Computed values

Compound, Symmetry, Theory, Result
Sc₂GaC MAX phase, -, r2SCAN meta-GGA, "electrons per atom (filled shells, Sc 3d) 1.7; electrons per atom (filled shells, Ga 4s) 1.4; band centre from the Fermi level (filled shells, Ga 4s) -5.28 eV; electrons per atom (filled shells, Ga 4p) 2.3; band centre from the Fermi level (filled shells, Ga 4p) -1.45 eV; electrons per atom (filled shells, C 2p) 3.5"
GdAg₂O₄, C2/c, r2SCAN meta-GGA, "electrons per atom (filled shells, O 2p) 4.9; band centre from the valence band top (filled shells, O 2p) -3.19 eV"